DFT results

rev-vdW-DF2 predicts that Ga$_2$S$_4$Zn (space group P$\bar{3}$m1) has a hole effective mass (harmonic mean over directions) of 0.516 m_e. HSE06 gives Co$_2$Ga$_2$Sr (space group Fddd) (remark: doubtful: the gap is so narrow that the bands may be inverted) a hole effective mass (harmonic mean over directions) of 0.204 m_e. r2SCAN+rVV10 gives Br$_4$C$_6$O$_6$Ru$_2$ (space group C2/m) ([100], [010] shear strain component = +3.6%) (remark: doubtful) a hole effective mass (harmonic mean over directions) of 5.176 m_e. r2SCAN gives coesite (O$_2$Si) (space group C2/c) a hole effective mass (harmonic mean over directions) of 3.488 m_e and a median optical excitation energy of 14.35 eV. r2SCAN gives ordered LiIn$_{0.5}$Al$_{0.5}$Se$_{0.75}$S$_{1.25}$ (space group P1) (+1% (100) biaxial strain, out-of-plane dimension fixed) (remark: doubtful) a hole effective mass (harmonic mean over directions) of 0.705 m_e. r2SCAN predicts that alpha-CdO$_4$U (biaxial ε$_∥$ = +3%, (0001) plane) has a hole effective mass (harmonic mean over directions) of 1.908 m_e, an elastic strain energy of 13.09 meV atom⁻¹ and an average in-plane normal stress (+ tensile, − compressive) of 5.198 GPa. r2SCAN+rVV10 gives F$_6$HgP$_6$Zn$_2$ (space group C2/m) a hole effective mass (harmonic mean over directions) of 2.493 m_e, a G$_{VRH}$ of 27.68 GPa, a modulus of elasticity (Hill average) of 69.55 GPa and a ν$_H$ of 0.256. LDA predicts that HfSe$_{10}$Sn$_4$ (space group P$\bar{3}$m1) (biaxial ε$_∥$ = -1%, (0001) plane) has a hole effective mass (harmonic mean over directions) of 0.262 m_e. MVS predicts that ordered In$_{0.25}$Al$_{0.75}$P (space group Amm2) has a hole effective mass (harmonic mean over directions) of 0.371 m_e. MGGAC gives AuIO$_2$Pb$_2$ (space group R$\bar{3}$m) a hole effective mass (harmonic mean over directions) of 0.972 m_e. r2SCAN gives Ag$_3$P$_{11}$ (space group Cm) (-4.5% (001) biaxial strain, out-of-plane dimension fixed) a hole effective mass (harmonic mean over directions) of 0.308 m_e, an elastic strain energy of 45.42 meV atom⁻¹ and an average in-plane normal stress (+ tensile, − compressive) of -8.640 GPa. PBEsol predicts that Br$_2$Cl$_4$SeTl$_2$ (space group I4/mmm) (biaxial ε$_∥$ = -1.5%, (001) plane) (remark: doubtful) has a hole effective mass (harmonic mean over directions) of 1.030 m_e.